Computed values

WS2 (P63/mmc), +4.5% uniaxial strain along [1-100] by PBE+D3(BJ) => mean transverse strain -0.720 %
SiGe (P3m1), under uniaxial strain of -1.5% in the [1-100] direction by DFT (PBE) => mean transverse strain 0.285 %